Simulation summary

crystal, space group, theory, magnetic moment [μB per atom]
CsTh4As5, R-3m, DFT (PBE), 0.00
CsRh2P2, "I4/mmm, tetragonal", DFT (PBE), 0.00
YGaHf2Se6, P-31m, r2SCAN+rVV10, 0.00
cadmium aluminum selenide (CdAl2Se4), "I-42m, tetragonal", r2SCAN+rVV10, 0.00